Er$_2$Ir$_2$Al intermetallic (Immm); r2SCAN; bulk modulus B 139 GPa